At the PW6B95-D3(BJ)//ωB97X-D3(BJ) level, the post-reaction complex for the gas-phase ligand metathesis WO(CH3)Cl3 + Al(CH3)3 → WO(CH3)2Cl2 + Al(CH3)2Cl (spin singlet) (remark: not checked against measurements) shows an enthalpy at 298 K relative to the separated reactants of -149.7 kJ/mol.

At the PBE0-D3(BJ)//ωB97X-D3(BJ) level, the reactant complex of the gas-phase protolysis GaF3 + H2O2 → Ga(OOH)F2 + HF (singlet) (remark: not checked against measurements) shows an enthalpy at 298 K relative to the separated reactants of -98.2 kJ/mol.

At the PBE0-D3(BJ)//ωB97X-D3(BJ) level, an intermediate complex in the ligand exchange HfI4 + Al(C2H5)3 → Hf(C2H5)I3 + Al(C2H5)2I in the gas phase (spin multiplicity 1, containing both the breaking and the forming bonds) (remark: not checked against measurements) shows an enthalpy at 298 K relative to the separated reactants of -87.8 kJ/mol.

At the PBE0-D3(BJ)//ωB97X-D3(BJ) level, the reactant complex of the gas-phase protolysis Ti(N(CH3)2)3Cp + HCOOH → Ti(N(CH3)2)3(HCOO) + CpH (spin singlet) (remark: not checked against measurements) shows an enthalpy at 298 K relative to the separated reactants of -50.0 kJ/mol.

At the r²SCAN-D4//ωB97X-D3(BJ) level, the reactant complex of the gas-phase abstraction ScCp2Cl + SiH3 → ScCp2 + SiH3Cl (2S+1 = 2) (remark: not checked against measurements) shows an enthalpy at 298 K relative to the separated reactants of -44.1 kJ/mol.

At the PBE0-D3(BJ)//ωB97X-D3(BJ) level, the product complex of the gas-phase ligand exchange Nb((CH3)3CN)(N(CH3)2)3 + Si2H6 → NbH((CH3)3CN)(N(CH3)2)2 + CH3N(CH3)SiH2SiH3 (spin singlet) (remark: not checked against measurements) shows an enthalpy at 298 K relative to the separated reactants of -5.2 kJ/mol.

At the PBE0-D3(BJ)//ωB97X-D3(BJ) level, a reaction intermediate (MoI4 + SiF2 → Mo(SiF2I)I3, insertion, gas phase) (triplet, with both the old and the new bonds, off the path) (remark: not checked against measurements) shows an enthalpy at 298 K relative to the separated reactants of -95.6 kJ/mol.

According to r²SCAN-D4//ωB97X-D3(BJ), the reactant complex of the gas-phase ligand exchange Ru(CH3)Cp(CO)2 + AlCl3 → RuCpCl(CO)2 + Al(CH3)Cl2 (spin singlet) (remark: not checked against measurements) has an enthalpy at 298 K relative to the separated reactants of -72.7 kJ/mol.

According to ωB97M-V//ωB97X-D3(BJ), the reactant complex of the gas-phase ligand exchange SiH2(CH2CH3)(N(CH3)2) + Zn(C2H5)2 → SiH(CH2CH3)2(N(CH3)2) + ZnH(C2H5) (spin singlet) (remark: not checked against measurements) has an enthalpy at 298 K relative to the separated reactants of -31.0 kJ/mol.

At the r²SCAN-D4//ωB97X-D3(BJ) level, the reactant complex of the gas-phase ligand exchange Cu(iPr-amd) + SiCl4 → CuCl + SiCl3N(C(CH3)(NCH(CH3)2))(CH(CH3)2) (singlet; iPr-amd: N,N'-diisopropylacetamidinate) (remark: not checked against measurements) shows an enthalpy at 298 K relative to the separated reactants of -76.2 kJ/mol.

According to r²SCAN-D4//ωB97X-D3(BJ), the reactant complex of the gas-phase oxidative addition IrCp + H2O → IrHCp(OH) (S = 1) (remark: not checked against measurements; strong spin-orbit coupling is left out) has an enthalpy at 298 K relative to the separated reactants of -97.2 kJ/mol.

According to ωB97M-V//ωB97X-D3(BJ), the entrance-channel complex of the gas-phase Al(CH3)2Cl + CH3CH2OH → Al(CH3CH2O)(CH3)2 + HCl protolysis (spin singlet) (remark: not checked against measurements) has an enthalpy at 298 K relative to the separated reactants of -100.1 kJ/mol.

At the ωB97M-V//ωB97X-D3(BJ) level, the entrance-channel complex of the gas-phase Al(CH3)2Cl + CH3CH2OH → Al(CH3CH2O)(CH3)Cl + CH4 protolysis (spin singlet) (remark: not checked against measurements) shows an enthalpy at 298 K relative to the separated reactants of -100.2 kJ/mol.

At the ωB97M-V//ωB97X-D3(BJ) level, an intermediate of the gas-phase reaction Ru(cyclo[CHCHCHCHN])(EtCp) + Si(OH)3(Si(OH)3) → Ru(cyclo[CHCHCHCHN])(Si(OH)3) + Si(OH)3(cyclo[C(CH2CH3)CHCHCHCH]) (singlet, whose only reacting bonds are the old Ru-C and the new Ru-Si; second reactant: a molecular model of an oxygen vacancy, which is an Si-Si bond; surface modeled: silica) (remark: not checked against measurements) shows an enthalpy at 298 K relative to the separated reactants of -18.3 kJ/mol.

According to r²SCAN-D4//ωB97X-D3(BJ), the product complex of the gas-phase ligand exchange Rh(C2H4)2(acac) + AlCl3 → Rh(C2H4)2Cl + Al(acac)Cl2 (singlet; acac: acetylacetonate) (remark: not checked against measurements) has an enthalpy at 298 K relative to the separated reactants of -179.4 kJ/mol.

At the PBE0-D3(BJ)//ωB97X-D3(BJ) level, an intermediate on the gas-phase potential energy surface for Pt(CH3)2(CO)2 + Si2H6 → Pt(SiH3)(CH3)(CO)2 + SiH3CH3 (singlet, Pt–C not yet broken, Pt–Si already formed, no other reacting bond present) (remark: not checked against measurements) shows an enthalpy at 298 K relative to the separated reactants of -15.9 kJ/mol.